First-principles data

| compound | case | functional | remark | core-level C 1s binding energy (from the vacuum level of the adsorbate-free surface, calibrated to one measured line) [eV] |
|---|---|---|---|---|
| amorphous SiO2 with 4.1 OH per nm² | C atom (in a molecule with no bond to the surface; bonded to 2 H and 2 C; 0.4 Å below the adsorbate-free surface's top heavy atom) of intact adsorbed BuSH, coverage 0.69 per nm² | HSE06 ΔSCF on r2SCAN+rVV10 geometries | its lab check passed, but had no case like this; one small patch, and a learned potential made the glass; the surface is metastable, as it has a lower form | 290.37 |
| hydroxylated m-HfO2(-111) slab with 2.3 singly coordinated and 2.3 bridge-bonded OH groups per nm² of surface | C atom (in C3H9Si; bonded to 3 H and Si; one of 3 alike) of reacted SiMe3(OMe) (split into C3H9Si (on O) and CH3O (on Hf)), coverage 0.76 per nm² | PBEsol ΔSCF on r2SCAN+rVV10 geometries | its lab check passed, but had no case like this; other products may be lower | 289.30 |